Computed values

HSE predicts that n = 2 Ruddlesden–Popper Sr₃Ti₂O₇ has a computed smallest direct band-gap energy E_g,dir of 3.74 eV. evGW0 gives MgBe₂S₃ [Cc] a computed band gap of 5.1 eV. RPBE predicts that Hf3BN2 [Immm] has an E_ad of H using RPBE of -0.37 eV, an E_ad of N using RPBE of -0.92 eV and a hydrogen adsorption energy minus nitrogen adsorption energy calculated with the RPBE functional of 0.55 eV. r²SCAN+rVV10 predicts that the (201̄) face of Hf₂TiSe₄ [C2/m] has a vacuum work function of 3.9 eV. r²SCAN predicts that Pr₂Zn [I4/mmm] has a volume of 29 Å^3/atom. r²SCAN gives the (001) face of Ta₃Ni₂ [I4/mmm] (treated as non-magnetic) a surface energy σ of 2.5 J/m^2. GGA-PBEsol predicts that the (0001) face of Bi₆SbO₁₂ [R3̄] has a vacuum work function of 5.6 eV. r²SCAN gives the (0001) face of GdAgSe₂ [R3̄m] a surface energy σ of 0.3 J/m^2. HSE gives AgCdAlTe₃ [Cc] a computed smallest direct band-gap energy E_g,dir of 1.62 eV and a computed fundamental gap including spin–orbit effects of 1.45 eV. r²SCAN gives Ba₂HgO₂Cl₂ [C2/m] an electron band mass of 0.69 m_0. r²SCAN predicts that Pt8Al [I4/mmm] has a shear modulus G of 76 GPa and a modulus of elasticity in tension of 209 GPa. r²SCAN gives CsBiSiS4 [P21/c] a conduction-band density of states effective mass of 3.51 m_0, a hole density-of-states effective mass of 9.11 m_0, a smallest splitting between the lowest and next conduction bands near the conduction band minimum of 0.00 eV, an effective electron mass m_n* in the direction of lowest mass of 0.72 m_0, an electron effective mass in the heaviest direction of 17.35 m_0 and an energy separation between the CBM and the opposite-spin conduction band edge of 0.00 eV.